Compound, Space group, Functional, Result
Ba-Al compound Ba2Al3, C2/c, r2SCAN meta-GGA, mean atomic volume 31.3 Å³/atom
molybdenum germanide MoGe, P213, r2SCAN meta-GGA, interband contribution to ε2 at 3 eV 21; interband contribution to ε2 at 5 eV 13
AuRu(SO4)2, P-1, r2SCAN meta-GGA, elastic stiffness constant C11 99.4 GPa; elastic stiffness constant C12 39.6 GPa; elastic stiffness constant C13 41.0 GPa; elastic stiffness constant C22 101 GPa; elastic stiffness constant C23 23.8 GPa; elastic stiffness constant C33 62.9 GPa
gallium titanium oxide Ga4TiO8, C2/m, r2SCAN shifted to the HSE06 gap, RI (long-wavelength limit) 1.94; electronic part of the relative permittivity (εel) 3.76; refractive index n (λ = 589 nm) 1.98; long-wavelength refractive-index anisotropy 0.088; birefringence at a wavelength of 589 nm 0.102; νd 31
V-Ru-Ir compound V4RuIr3, Pmc21, r2SCAN meta-GGA, density of states at the Fermi level 0.36 per eV per atom
Nb3I7Cl, P3m1, r2SCAN+rVV10, Nb 4d PDOS per atom integrated over occupied states 4.1; occupied Nb 4d band center relative to the valence band maximum -2.63 eV; I 5p PDOS per atom integrated over occupied states 5.2; occupied I 5p band center relative to the valence band maximum -3.37 eV; Cl 3p PDOS per atom integrated over occupied states 5.1; occupied Cl 3p band center relative to the valence band maximum -6.30 eV
BaCr2AsO10, P-1, r2SCAN meta-GGA, electric field gradient Vzz at Ba 5.39 ×10²¹ V/m²; η of the EFG at Ba 0.59; unsigned quadrupole coupling constant (QCC) of Ba 30.8 MHz; highest Ba NQR frequency 16.2 MHz; electric field gradient Vzz at As -13.2 ×10²¹ V/m²; η of the EFG at As 0.57
La3CSe2, C2/c, r2SCAN+rVV10, Re(ε) at 633 nm 7.0; ε2 at 633 nm 5.3